Calculations on Bi6ZnO16S2 in #5 with DFT (r2SCAN) yield a theoretical lowest direct bandgap of 3.55 eV and a theoretical E_gap with SO coupling of 3.11 eV.
With DFT (r2SCAN), we obtain for Zr3GeN in #63 a formation energy of -1.30 eV per atom.
With DFT (r2SCAN), we obtain for PbB2O3F2 in #157 an average electron effective mass of 1.10 m₀.
Calculations on CuPt4Pd4 in #139 with DFT (r2SCAN) yield a mean atomic volume of 14.7 Å3/atom.
Calculations on CsBrF4 in Immm with DFT (r2SCAN) yield a shear modulus G of 4.9 GPa, a Young's modulus of 13.5 GPa, a Poisson ratio of 0.38, a crystal density of 4.07 g/cc, a bulk modulus under hydrostatic loading of 17.8 GPa and a universal elastic anisotropy (AU) of 5.5.
Calculations on Ti2IBr3 in Pmn21 with r2SCAN+U+rVV10 yield a conduction-band effective mass along b of 3.1 m₀ and an electron effective mass along a of 4.7 m₀.
With DFT (r2SCAN), we obtain for Ru5WSc2B2 in #127 a density of states at the Fermi energy of 0.60 per eV per atom.
Calculations on Bi3Ba6O2 in #139 with r2SCAN+rVV10 yield an absorptive part of the interband relative permittivity at 0.5 eV of 17, an absorptive part of the interband relative permittivity at 0.75 eV of 4.6, an absorptive part of the interband relative permittivity at 1 eV of 1.9, an absorptive part of the interband relative permittivity at 1.25 eV of 0.81, an absorptive part of the interband relative permittivity at 1.5 eV of 0.27 and an absorptive part of the interband relative permittivity at 2 eV of 2.7.